According to r²SCAN, Sn substituting for Si at the sevenfold-coordinated CoSi2(001)/Si(001) interface (1.69 x 10^14 cm^-2) (remark: the contact is strongly strained; a lone dopant may differ; an idealized interface; this method failed its lab check) has an energy of the substitutional solute deep inside the Si region, relative to the primary interface site of 0.11 eV, an E(Si site, 7th Si atomic layer) − E(main interface site) of 0.09 eV, an E_rel (substitutional, Si atomic layer 3, main interface site = 0) of 0.03 eV, an energy at the substitutional site in the second Si atomic layer relative to the main interface site of 0.14 eV, a relative energy when substituting for Si in the first Si atomic layer (main interface site = 0) of 0.42 eV and an energy of an interstitial at the interface relative to the main interface site of 0.13 eV.
According to r²SCAN, Si(001)/Pt2Si(001) heterointerface with As atoms occupying Si sites (1.69 x 10^14 cm^-2) (remark: the contact is strongly strained; an idealized interface; this method failed its lab check) has an energy of the substitutional solute deep inside the Si region, relative to the primary interface site of 0.23 eV, an E(Si site, 7th Si atomic layer) − E(main interface site) of 0.22 eV, an E_rel (substitutional, Si atomic layer 3, main interface site = 0) of 0.11 eV, an energy at the substitutional site in the second Si atomic layer relative to the main interface site of 0.10 eV, an interface Si-site substitution energy relative to the main interface site of 0.14 eV and a relative energy when substituting for Si in the first Si atomic layer (main interface site = 0) of 0.00 eV.
At the HSE06 level, C impurity on the As site at the Au(001)/GaAs(001) interface (1.56 x 10^14 cm^-2) (remark: an idealized interface; the same calculation in r2SCAN failed its lab check on Si and Ge) shows a relative energy (As site in bulk-like GaAs vs. main interface site) of 0.65 eV, a relative energy for As-site substitution in the fourth GaAs atomic layer (main interface site = 0) of 0.14 eV and an energy difference ΔE (As site in the 2nd GaAs atomic plane minus main interfacial site) of 0.00 eV.
At the r²SCAN level, H_i at the NiSi2(111)/Si(111) interface, type B (1.95 x 10^14 cm^-2) (remark: another sort of site lies lower; an idealized interface; this method failed its lab check) shows an E(interstitial in Si interior) − E(main interface site) of 1.26 eV, an energy of an interstitial at the interface relative to the main interface site of 0.00 eV, an energy of an interstitial in bulk NiSi2 relative to the main interface site of 1.39 eV and a relative energy (Si site in bulk-like NiSi2 vs. main interface site) of 0.59 eV.
At the HSE06 level, H_i at the Ag(110)/GaAs(110) interface (2.2 x 10^14 cm^-2) (remark: another sort of site lies lower; an idealized interface; the same calculation in r2SCAN failed its lab check on Si and Ge) shows an energy of an interstitial in bulk GaAs relative to the main interface site of 1.65 eV, an energy of an interstitial at the interface relative to the main interface site of 0.00 eV, an interface Ag-site substitution energy relative to the main interface site of -0.13 eV and an E(interstitial in Ag interior) − E(main interface site) of 0.44 eV.
At the r²SCAN level, Zn substituting for Al, Ga or In at the In0.5Al0.5P/In0.5Ga0.5P(001) interface (1.55 x 10^14 cm^-2) shows a relative energy (In site in bulk-like In0.5Ga0.5P vs. main interface site) of 0.01 eV, a relative energy (Ga site in bulk-like In0.5Ga0.5P vs. main interface site) of -0.03 eV, a ΔE vs. main interface site (Ga site, In0.5Ga0.5P atomic layer 8) of -0.03 eV, a relative energy for In-site substitution in the fourth In0.5Ga0.5P atomic layer (main interface site = 0) of 0.05 eV, a relative energy for Ga-site substitution in the fourth In0.5Ga0.5P atomic layer (main interface site = 0) of 0.00 eV and an energy difference ΔE (In site in the 2nd In0.5Ga0.5P atomic plane minus main interfacial site) of 0.09 eV.
According to HSE06, Sb in place of N at the interface of Pt(311) on GaN(10-10) (2.02×10¹⁴ per cm²) (remark: a nearly equal site gives another shift; a lone dopant may differ; an idealized interface; the same calculation in r2SCAN failed its lab check on Si and Ge) has a relative energy (N site in bulk-like GaN vs. main interface site) of 6.94 eV, a solute energy measured from the principal interface site (substitutional for N, third GaN atomic plane) of 4.92 eV and an interface N-site substitution energy relative to the main interface site of 0.00 eV.
At the HSE06 level, Al in place of Si at the interface of Ti(0001) on 4H-SiC(0001) (3.05×10¹⁴ per cm²) (remark: a lone dopant may differ; an idealized interface; the same calculation in r2SCAN failed its lab check on Si and Ge) shows an E(X_Si, interior of 4H-SiC) − E(X, main interface site) of 1.22 eV and an E_rel (X_Si, layer 3 of 4H-SiC) vs. main interface site of 0.00 eV.
At the r²SCAN level, C substituting for Ge or Si at the Ge/Si(001) heterointerface (1.69 x 10^14 cm^-2) shows an energy of the substitutional solute deep inside the Si region, relative to the primary interface site of 0.03 eV, a relative energy ΔE (Si site, Si atomic layer 6, main interface site = 0) of 0.03 eV, an E_rel (substitutional, Si atomic layer 3, main interface site = 0) of 0.01 eV, an energy at the substitutional site in the second Si atomic layer relative to the main interface site of 0.00 eV, a relative energy when substituting for Si in the first Si atomic layer (main interface site = 0) of 0.25 eV and a relative energy when substituting for Ge in the first Ge atomic layer (main interface site = 0) of 0.15 eV.
At the r²SCAN level, S in place of Ge or Si at the interface of Si0.75Ge0.25 on Si(110) (1.19×10¹⁴ per cm²) (remark: the alloy is an ordered stand-in) shows a ΔE vs. main interface site (Ge site, Si0.75Ge0.25 atomic layer 1) of 0.00 eV, an energy difference ΔE (Ge site in the 2nd Si0.75Ge0.25 atomic plane minus main interfacial site) of 0.00 eV, an energy of an interstitial in bulk Si0.75Ge0.25 relative to the main interface site of 0.10 eV and a relative energy (Ge site in bulk-like Si0.75Ge0.25 vs. main interface site) of -0.03 eV.
At the r²SCAN level, (010)-oriented ScSi contact on (001)-oriented silicon, with indium substituted for silicon at the interface (1.69 x 10^14 cm^-2) (remark: a nearly equal site gives another shift; a lone dopant may differ; an idealized interface; this method failed its lab check) shows an energy of the substitutional solute deep inside the Si region, relative to the primary interface site of 0.95 eV, an E(Si site, 7th Si atomic layer) − E(main interface site) of 0.77 eV, an E_rel (substitutional, Si atomic layer 3, main interface site = 0) of 0.08 eV, an energy at the substitutional site in the second Si atomic layer relative to the main interface site of 0.00 eV, a relative energy when substituting for Si in the first Si atomic layer (main interface site = 0) of 0.46 eV and a solute energy measured from the principal interface site (substitutional for Si, third ScSi atomic plane) of 0.76 eV.
At the HSE06 level, N-for-Ge/Si substitution at the Ti5Si3(0001)/Si0.5Ge0.5(111) heterointerface (1.88 x 10^14 cm^-2) (remark: another sort of site lies lower; the contact is strongly strained; a lone dopant may differ; an idealized interface; the same calculation in r2SCAN failed its lab check) shows a relative energy (Si site in bulk-like Si0.5Ge0.5 vs. main interface site) of 4.28 eV, a solute energy measured from the principal interface site (substitutional for Si, third Si0.5Ge0.5 atomic plane) of 3.07 eV, an energy difference ΔE (Si site in the 2nd Ti5Si3 atomic plane minus main interfacial site) of 0.00 eV and a relative energy (Si site in bulk-like Ti5Si3 vs. main interface site) of 3.60 eV.
At the r²SCAN level, InAs on (001) GaSb with Be substitution for Ga at the interface (1.33 x 10^14 cm^-2) shows a relative energy (Ga site in bulk-like GaSb vs. main interface site) of 0.04 eV, a ΔE vs. main interface site (Ga site, GaSb atomic layer 8) of 0.04 eV, a relative energy for Ga-site substitution in the fourth GaSb atomic layer (main interface site = 0) of 0.03 eV and an energy difference ΔE (Ga site in the 2nd GaSb atomic plane minus main interfacial site) of 0.00 eV.
At the HSE06 level, Sn in place of Ge at the interface of TiGe2(010) on Ge(001) (1.24×10¹⁴ per cm²) (remark: the contact is strongly strained; an idealized interface; the same calculation in r2SCAN failed its lab check) shows an energy of the substitutional solute deep inside the Ge region, relative to the primary interface site of 0.32 eV, an E_rel (substitutional, Ge atomic layer 3, main interface site = 0) of 0.11 eV, an energy at the substitutional site in the second Ge atomic layer relative to the main interface site of 0.00 eV, a relative energy when substituting for Ge in the first Ge atomic layer (main interface site = 0) of 0.00 eV and a relative energy (Ge site in bulk-like TiGe2 vs. main interface site) of 0.35 eV.
At the HSE06 level, interfacial O interstitial in the C49-TiSi2(021)/Si(110) contact (1.19 x 10^14 cm^-2) (remark: another sort of site lies lower; the contact is strongly strained; an idealized interface; the same calculation in r2SCAN failed its lab check) shows an E(interstitial in Si interior) − E(main interface site) of 1.53 eV, an energy of an interstitial at the interface relative to the main interface site of 0.00 eV and a ΔE for the interstitial in bulk C49-TiSi2 vs. the main interface site of 3.41 eV.
According to r²SCAN, Si_(Ga,In) at the TiN(001)/In0.5Ga0.5As(001) interface (1.44 x 10^14 cm^-2) (remark: a nearly equal site gives another shift; an idealized interface; this method failed its lab check on Si and Ge) has a relative energy (Ga site in bulk-like In0.5Ga0.5As vs. main interface site) of 0.53 eV, a relative energy (In site in bulk-like In0.5Ga0.5As vs. main interface site) of 0.46 eV, a ΔE (replacing Ga in In0.5Ga0.5As atomic layer 6, with respect to the main interface site) of 0.38 eV, a relative energy for In-site substitution in the fourth In0.5Ga0.5As atomic layer (main interface site = 0) of 0.05 eV, a relative energy for Ga-site substitution in the fourth In0.5Ga0.5As atomic layer (main interface site = 0) of 0.11 eV and an energy difference ΔE (Ga site in the 2nd In0.5Ga0.5As atomic plane minus main interfacial site) of 0.00 eV.
At the r²SCAN level, Mg substituting for Al or Ga at the Al0.25Ga0.75N/GaN(0001) interface (2.85 x 10^14 cm^-2) shows a relative energy (Ga site in bulk-like Al0.25Ga0.75N vs. main interface site) of 0.07 eV.
According to HSE06, C substituting for As or P at the In0.5Al0.5As/InP(001) interface (1.43 x 10^14 cm^-2) has a relative energy (P site in bulk-like InP vs. main interface site) of 0.31 eV, a ΔE vs. main interface site (As site, In0.5Al0.5As atomic layer 1) of 0.00 eV and a relative energy (As site in bulk-like In0.5Al0.5As vs. main interface site) of -0.20 eV.
According to HSE06, boron-doped CoSi2/Si(111) interface of type B, with the dopant on Si sites (1.95 x 10^14 cm^-2) (remark: another sort of site lies lower; the contact is strongly strained; a lone dopant may differ; an idealized interface; the same calculation in r2SCAN failed its lab check) has an energy of the substitutional solute deep inside the Si region, relative to the primary interface site of 0.26 eV, an E_rel (substitutional, Si atomic layer 3, main interface site = 0) of 0.00 eV, an energy at the substitutional site in the second Si atomic layer relative to the main interface site of 0.08 eV and a relative energy (Si site in bulk-like CoSi2 vs. main interface site) of 0.42 eV.
At the r²SCAN level, Ge in place of Si at the interface of NiSi2(111) on Si(111), type A (1.95×10¹⁴ per cm²) (remark: an idealized interface; this method failed its lab check) shows an energy of the substitutional solute deep inside the Si region, relative to the primary interface site of 0.01 eV, a relative energy ΔE (Si site, Si atomic layer 6, main interface site = 0) of 0.01 eV, an E_rel (substitutional, Si atomic layer 3, main interface site = 0) of 0.01 eV, an energy at the substitutional site in the second Si atomic layer relative to the main interface site of 0.00 eV, a relative energy when substituting for Si in the first Si atomic layer (main interface site = 0) of 0.02 eV and a ΔE vs. main interface site (Si site, NiSi2 atomic layer 1) of 0.23 eV.
According to HSE06, Zn substituting for Al or Ga at the Al0.25Ga0.75As/GaAs(001) interface (1.56 x 10^14 cm^-2) has a relative energy (Ga site in bulk-like GaAs vs. main interface site) of -0.02 eV, a solute energy measured from the principal interface site (substitutional for Ga, third GaAs atomic plane) of 0.00 eV, a ΔE vs. main interface site (Ga site, GaAs atomic layer 1) of 0.02 eV and a relative energy (Al site in bulk-like Al0.25Ga0.75As vs. main interface site) of 0.04 eV.
According to HSE06, indium impurity on the Si site at an abrupt Si(001)/SiO2 interface (1.69 x 10^14 cm^-2) (remark: energies inside the insulator are largely the cost of charging the slab; an idealized interface; this method failed its lab check) has an energy of the substitutional solute deep inside the Si region, relative to the primary interface site of 0.11 eV and an E_rel (substitutional, Si atomic layer 3, main interface site = 0) of 0.00 eV.
According to r²SCAN, interstitial F at the In0.5Al0.5As/In0.5Ga0.5As(001) interface (1.44 x 10^14 cm^-2) has an energy of an interstitial in bulk In0.5Ga0.5As relative to the main interface site of 0.68 eV, an energy of an interstitial at the interface relative to the main interface site of 0.00 eV and an energy of an interstitial in bulk In0.5Al0.5As relative to the main interface site of 0.06 eV.
According to r²SCAN, the Si/Si0.75Ge0.25(001) heterostructure with Tl replacing an interfacial Ge or Si atom (1.66 x 10^14 cm^-2) (remark: the alloy is an ordered stand-in) has a ΔE vs. main interface site (Si site, Si0.75Ge0.25 atomic layer 1) of 0.06 eV and an energy of the substitutional solute deep inside the Si region, relative to the primary interface site of 0.13 eV.